| Formula | Symmetry | Functional | Remark | Formation energy referenced to the C222 phases of HfZr$_2$TiO$_8$ and HfZr$_2$TiS$_8$ [meV atom⁻¹] |
|---|---|---|---|---|
| HfZr2TiS2O6 | C2 | hybrid DFT (HSE06) | doubtful: the cell and its end members may not have kept one structure | 232.2 |